First-principles data

DFT (PBE) predicts that WMoN$_{2}$ (space group P$\bar{3}$m1, No. 164) (-0.5% biaxial strain parallel to (0001)) has a density of states within about 0.2 eV of the Fermi level of 0.450 states/eV per atom, a mean Fermi velocity of 7.228 10⁵ m/s, an energy relative to the unstrained cell of 1.090 meV/atom and a mean in-plane stress, positive in tension of -3.377 GPa.
DFT-LDA predicts that HfN (space group P6$_{3}$/mmc, No. 194) has a density of states within about 0.2 eV of the Fermi level of 0.368 states/eV per atom, a mean Fermi velocity of 4.973 10⁵ m/s and an energy relative to the rocksalt structure of 381.2 meV/atom.
DFT (PBE) gives PtPdTe$_{2}$Se$_{2}$ (space group Pm, No. 6) a density of states within about 0.2 eV of the Fermi level of 0.419 states/eV per atom.
rev-vdW-DF2 gives GeSi$_{4}$C$_{4}$Sn (space group P3m1, No. 156) (+0.75% biaxial strain parallel to (0001)) (remark: doubtful) a density of states within about 0.2 eV of the Fermi level of 0.196 states/eV per atom.
DFT-LDA gives SnGe (space group I2$_{1}$2$_{1}$2$_{1}$, No. 24) (biaxially strained by -2.4% in the (001) plane, cell otherwise fixed) a density of states within about 0.2 eV of the Fermi level of 0.042 states/eV per atom.
r2SCAN meta-GGA gives Pd a density of states within about 0.2 eV of the Fermi level of 2.082 states/eV per atom and a mean Fermi velocity of 2.855 10⁵ m/s.
rSCAN predicts that PtPdTe$_{4}$ (space group P2/m, No. 10) has a density of states within about 0.2 eV of the Fermi level of 0.438 states/eV per atom.
MS2 predicts that LuAuGe (space group P6$_{3}$mc, No. 186) (ε_[11$\bar{2}$0] = +1.5%, uniaxial) (remark: doubtful) has a density of states within about 0.2 eV of the Fermi level of 0.143 states/eV per atom.
PBE+rVV10L predicts that 2H-TaS$_{2}$ has a density of states within about 0.2 eV of the Fermi level of 0.751 states/eV per atom.
DFT (PBE) predicts that CoNiTe$_{2}$ (space group P$\bar{3}$m1, No. 164) (pressure: 5 GPa) has a density of states within about 0.2 eV of the Fermi level of 0.733 states/eV per atom and a mean Fermi velocity of 3.495 10⁵ m/s.
r2SCAN meta-GGA predicts that an atomically thin sheet of NbSSe (strained +1% along both in-plane axes) has a density of states within about 0.2 eV of the Fermi level of 0.951 states/eV per atom.
r2SCAN meta-GGA gives Ba2VCrO6 (space group P4/mmm) a density of states within about 0.2 eV of the Fermi level of 0.286 states/eV per atom, a spin polarisation near the Fermi level of 87.46 % and a largest spin moment on one atom of 2.067 μB.
DFT (PBE) predicts that bcc Ti has a density of states within about 0.2 eV of the Fermi level of 2.317 states/eV per atom and a mean Fermi velocity of 2.983 10⁵ m/s.
DFT (PBEsol) predicts that Fe$_{2}$Pt$_{2}$Ni (space group I4mm, No. 107) (at the lattice parameters of Fe$_{2}$Co$_{2}$Ni) has a density of states within about 0.2 eV of the Fermi level of 1.059 states/eV per atom, a spin polarisation near the Fermi level of 2.64 % and a largest spin moment on one atom of 1.967 μB.
DFT (PBE) gives antiperovskite Fe$_{3}$GaC a density of states within about 0.2 eV of the Fermi level of 0.821 states/eV per atom, a spin polarisation near the Fermi level of -57.02 % and a largest spin moment on one atom of 1.113 μB.
DFT (PBE) predicts that Ir2PtNiSi4 (space group Pm) (-3% biaxial strain in the (001) plane, other dimensions held) has a density of states within about 0.2 eV of the Fermi level of 0.198 states/eV per atom.
DFT (PBEsol) gives LiAg$_{3}$ (space group I4/mmm, No. 139) a density of states within about 0.2 eV of the Fermi level of 0.288 states/eV per atom and a mean Fermi velocity of 10.77 10⁵ m/s.
DFT (PBEsol) gives NbW2Mo (space group Pm) (at 2 GPa) a density of states within about 0.2 eV of the Fermi level of 0.424 states/eV per atom and a mean Fermi velocity of 7.575 10⁵ m/s.
DFT (PBEsol) gives Ta$_{2}$WMo$_{2}$ (space group I4mm, No. 107) (+1.5% biaxial strain parallel to (001)) a density of states within about 0.2 eV of the Fermi level of 0.519 states/eV per atom, an energy relative to the unstrained cell of 9.994 meV/atom and a mean in-plane stress, positive in tension of 6.968 GPa.
rev-vdW-DF2 gives Hf$_{2}$VSe$_{6}$ (space group P$\bar{3}$m1, No. 164) (remark: doubtful) a density of states within about 0.2 eV of the Fermi level of 0.501 states/eV per atom.
r2SCAN meta-GGA gives NbTi2TaGe4 (space group Pmmm) (at 16 GPa) a density of states within about 0.2 eV of the Fermi level of 0.459 states/eV per atom.
DFT-LDA gives InCu$_{3}$O$_{2}$ (space group R$\bar{3}$m, No. 166) (+3.6% biaxial strain parallel to (0001)) a density of states within about 0.2 eV of the Fermi level of 0.063 states/eV per atom, an energy relative to the unstrained cell of 5.512 meV/atom and a mean in-plane stress, positive in tension of 1.558 GPa.
DFT-LDA predicts that PbSnZnTe3 (space group P3m1) (remark: doubtful) has a density of states within about 0.2 eV of the Fermi level of 0.133 states/eV per atom.
DFT (PBEsol) predicts that AuInSn$_{2}$ (space group P4mm, No. 99) (+1% biaxial strain parallel to (001)) (remark: doubtful: the k-mesh, or the interpolation on it, may be too coarse) has a density of states within about 0.2 eV of the Fermi level of 0.436 states/eV per atom and a mean Fermi velocity of 8.202 10⁵ m/s.